Computed values

1. Pd5NiGeSi2 (space group Amm2): HSE03 density of states within about 0.2 eV of the Fermi level 0.176 states/eV per atom
2. Mg2Au9Zn (space group P4/mmm), Hg substituting for Au (site 1 of 4), 1 in 18: WC (remark: doubtful: it includes the strain energy of another functional's geometry) substitution energy 0.0 eV